Computed values

| Formula | System | Theory | Remark | C 1s core ionization energy (relative to the vacuum level of the surface with no adsorbate, calibrated using one experimental peak) [eV] |
|---|---|---|---|---|
| fluorinated m-HfO2(-111) at a coverage of 18.3 F atoms nm⁻² | C atom (bonded to 3 H and Si; one of 3 alike) of intact adsorbed SiMe3(OMe), coverage 0.76 × 10¹⁴ cm⁻² | HSE06 ΔSCF on r²SCAN+rVV10 geometries | its lab check passed, but had no case like this; the surface is metastable, as it has a lower form; a bond of the surface opens | 290.92 |
| α-cristobalite SiO2(101) slab terminated by 2.4 Me3SiO and 2.4 OH groups per nm² of surface | C atom (in a molecule with no bond to the surface; bonded to H and 2 C) of intact adsorbed 2,2,6,6-tetramethyl-3,5-heptanedione (enol), coverage 0.61 × 10¹⁴ cm⁻² | r²SCAN ΔSCF on r²SCAN+rVV10 geometries | its lab check passed, but had no case like this; one of several forms of this termination | 289.67 |
| hydroxylated α-Al2O3(0001), with 15.3 bridging OH per nm² | C atom (in C4H13AlNO; bonded to 3 H and C) of the adsorbed product of the step O-AlH2(NEtMe2)* + H2O → O-AlH(OH)(NEtMe2)* + H2 (earlier: AlH3(NEtMe2) binds at O-H and loses H as H2), coverage 0.73 per nm² | r²SCAN ΔSCF on r²SCAN+rVV10 geometries | its lab check passed, but had no case like this; the product may have lower forms | 289.14 |